First-principles data

Calculations on C16H24B2P2 (P-1) (0.5 GPa) with r²SCAN+D3(BJ) yield a CBM effective mass of 2.14 m₀.
With PBEsol, we obtain for Sr5Ge3O8 (I4mm) a CBM effective mass of 0.38 m₀.
With GLLB-SC, we obtain for BAl3P4 (Amm2) (remark: doubtful) a CBM effective mass of 0.36 m₀.
With r2SCAN, we obtain for MnMg3O4 (Cmmm) (remark: not the ground state) a CBM effective mass of 0.35 m₀.
With vdW-DF3-opt2, we obtain for Cu3KRb2As2 (R-3m) a CBM effective mass of 0.42 m₀.
With r²SCAN+D4, we obtain for C8H10N14O4 (P-1) (-2% biaxial strain in the (001) plane) (remark: doubtful) a CBM effective mass of 3.03 m₀.
Calculations on Lu2ScAlO6 (C2/m) (+3% uniaxial strain along [010], other dimensions held) with r2SCAN yield a CBM effective mass of 0.60 m₀.
Calculations on C12H8AgN5O3 (C2) with r²SCAN+D3(BJ) (remark: doubtful) yield a CBM effective mass of 2.52 m₀.
Calculations on Sn2YLaSb2O12 (P31m) ((0001) plane strained biaxially by +2.25%, remaining dimensions unchanged) with r2SCAN yield a CBM effective mass of 0.51 m₀.
With rSCAN, we obtain for RbBrCl2 (R-3m) (under biaxial strain of -2% in the (0001) plane) a CBM effective mass of 1.10 m₀.
With r²SCAN+D3(BJ), we obtain for C6H6O7 (P212121) (1 GPa) (remark: doubtful) a CBM effective mass of 5.15 m₀.
Calculations on C6H18Cr2N12 (R-3) (4 GPa) with r2SCAN yield a CBM effective mass of 2.92 m₀.
With r2SCAN, we obtain for TlAgNaPO4 (I-4) a CBM effective mass of 0.63 m₀.
Calculations on BiCa2I (R-3m) (at the lattice parameters of Sr2BiI) with LDA yield a CBM effective mass of 0.16 m₀.
With vdW-DF3-opt1, we obtain for cubic spinel Ga2ZnO4 (-0.8% [001] uniaxial strain) a CBM effective mass of 0.23 m₀.
With PBEsol, we obtain for SrGeF (R-3m) (+6.75% shear strain between [1-100] and [11-20]) a CBM effective mass of 0.07 m₀.
With TASK, we obtain for BiSF (P3m1) a CBM effective mass of 0.40 m₀.
Calculations on CdPb5S2Se4 (P1) (on the lattice of CdHg5S2Se4) with PBEsol yield a CBM effective mass of 0.30 m₀.
Calculations on Na9PTe3 (Pm-3m) with HSE06 yield a CBM effective mass of 0.22 m₀.
Calculations on NaGeBiTe3 (P3m1) (+1% [0001] uniaxial strain) with HSE06 yield a CBM effective mass of 0.18 m₀.
Calculations on Cs2AgRhCl6 (Fm-3m) (on the lattice of Rb2AgRhCl6) with r2SCAN yield a CBM effective mass of 0.46 m₀.
Calculations on Y3Sc2In2N7 (I4/mmm) with PBEsol (remark: doubtful: the gap is so narrow that the bands may be inverted) yield a CBM effective mass of 0.18 m₀.
With optB86b-vdW, we obtain for O1-NiO2 (P-3m1) (+3% uniaxial strain along [0001], other dimensions held) (remark: doubtful: it relaxed to a cell whose proportions differ from the given one's by over 8%) a CBM effective mass of 0.81 m₀.
Calculations on WIn6O12 (R-3) with mBJ (remark: doubtful) yield a CBM effective mass of 2.77 m₀.
With rVV10, we obtain for C2H10N2OS3W (P21/c) a CBM effective mass of 3.11 m₀.
With revTPSS, we obtain for K2NiF4-type Ca2GeO4 (I4/mmm) (under biaxial strain of +1.5% in the (001) plane) a CBM effective mass of 0.40 m₀.
With vdW-DF-cx, we obtain for LuAgTe2 (R-3m) a CBM effective mass of 0.23 m₀.
With HSE06, we obtain for Mg3Sr2BaO6 (C2) ([100]–[010] shear strain: +1.5%) a CBM effective mass of 0.41 m₀.
Calculations on BiGaPd2Hf2 (P-4m2) with vdW-DF3-opt1 (remark: doubtful: the gap is so narrow that the bands may be inverted) yield a CBM effective mass of 0.33 m₀.
Calculations on Ge2Sn3ZnO6 (P4mm) (0.5 GPa) with rVV10 (remark: doubtful) yield a CBM effective mass of 0.67 m₀.
Calculations on AgRb5O2Te (P4/mmm) with r2SCAN yield a CBM effective mass of 0.60 m₀.
Calculations on Cu2HgZrS2Te2 (C2) with r2SCAN yield a CBM effective mass of 0.36 m₀.